Computed values

crystal, system, theory, remark, result
a free-standing (100) film of 6 cation layers cut from polar orthorhombic (Pca21) HfO2, "polar axis c, 2×1 cell, bare", r²SCAN+rVV10, not checked against measurements; the k-mesh can miss a band edge, ionisation energy (mean of both faces) 7.67 eV; electron affinity (mean of both faces) 3.37 eV; calculated band gap (counting any surface states) 4.29 eV
free-standing (101) slab of tetragonal (P42/nmc) ZrO2 with 6 cation layers, "indexed on a 3.6 × 3.6 × 5.2 Å cell, bare, doped with 1 La for Zr and 1 interstitial H per 45 Å² cell, dopants in the middle layers", one-shot HSE06 on r²SCAN+rVV10 orbitals and geometries, not checked against measurements; the k-mesh can miss a band edge, ionisation energy (face with the higher vacuum level) 7.93 eV; ionisation energy (face with the lower vacuum level) 7.59 eV; electron affinity (face with the higher vacuum level) 2.61 eV; electron affinity (face with the lower vacuum level) 2.27 eV; calculated band gap (counting any surface states) 5.32 eV